Q: What does PBEsol give for Mg1 S1 (space group No. 186) (P63mc before relaxation)?
A: The relative energy E_rel (reference: P3m1 structure) is -2.08 meV per atom.